Simulation summary

| formula | functional | remark | ΔG_ads (harmonic approximation, 200 °C, 10 Pa) [eV] | ΔG_ads (harmonic approximation, 300 °C, 10 Pa) [eV] | ΔG_ads (harmonic approximation, 400 °C, 10 Pa) [eV] |
|---|---|---|---|---|---|
| CH3CCH adsorbed on Al/Co-terminated CoAl(110) | RPBE//rev-vdW-DF2 | the same calculation in rev-vdW-DF2 missed its lab check on binding energies | -0.67 | -0.40 | -0.14 |
| HCOOH on the (211) surface of rhodium | rev-vdW-DF2 | this method missed its lab check on binding energies | 0.18 | 0.42 | 0.66 |